Sr3LaP3 in Cc, temperature: 300, doping: 20 | scattering in proportion to the density of states in r2SCAN with spin-orbit coupling | Seebeck coefficient at 300 K and an electron concentration of 10²⁰ cm⁻³ with a scattering rate proportional to the density of states: -284 μV/K | Seebeck coefficient at 300 K and a hole concentration of 10²⁰ cm⁻³ (scattering rate proportional to the DOS): 49 μV/K
NiRb2P2 in #63, temperature: 300, doping: 20 | scattering in proportion to the density of states in r2SCAN with spin-orbit coupling | Seebeck coefficient at 300 K and an electron concentration of 10²⁰ cm⁻³ with a scattering rate proportional to the density of states: -189 μV/K | Seebeck coefficient at 300 K and a hole concentration of 10²⁰ cm⁻³ (scattering rate proportional to the DOS): 296 μV/K
Sb2Te2Se in #160, temperature: 300, doping: 20 | scattering in proportion to the density of states in r2SCAN with spin-orbit coupling | Seebeck coefficient at 300 K and an electron concentration of 10²⁰ cm⁻³ with a scattering rate proportional to the density of states: -26 μV/K | Seebeck coefficient at 300 K and a hole concentration of 10²⁰ cm⁻³ (scattering rate proportional to the DOS): 26 μV/K
Cs2CuSb in Cmcm, temperature: 300, doping: 20 | scattering in proportion to the density of states in r2SCAN with spin-orbit coupling | Seebeck coefficient at 300 K and an electron concentration of 10²⁰ cm⁻³ with a scattering rate proportional to the density of states: -127 μV/K | Seebeck coefficient at 300 K and a hole concentration of 10²⁰ cm⁻³ (scattering rate proportional to the DOS): 159 μV/K
GaZnSbTe in #156, temperature: 300, doping: 20 | scattering in proportion to the density of states in r2SCAN with spin-orbit coupling | Seebeck coefficient at 300 K and an electron concentration of 10²⁰ cm⁻³ with a scattering rate proportional to the density of states: 63 μV/K | Seebeck coefficient at 300 K and a hole concentration of 10²⁰ cm⁻³ (scattering rate proportional to the DOS): -22 μV/K
Al2GaP3 in #115, temperature: 300, doping: 20 | scattering in proportion to the density of states in r2SCAN with spin-orbit coupling | Seebeck coefficient at 300 K and an electron concentration of 10²⁰ cm⁻³ with a scattering rate proportional to the density of states: -78 μV/K | Seebeck coefficient at 300 K and a hole concentration of 10²⁰ cm⁻³ (scattering rate proportional to the DOS): 119 μV/K
kesterite ZnCu2GeTe4, temperature: 300, doping: 20 | scattering in proportion to the density of states in r2SCAN with spin-orbit coupling | Seebeck coefficient at 300 K and an electron concentration of 10²⁰ cm⁻³ with a scattering rate proportional to the density of states: -22 μV/K | Seebeck coefficient at 300 K and a hole concentration of 10²⁰ cm⁻³ (scattering rate proportional to the DOS): 41 μV/K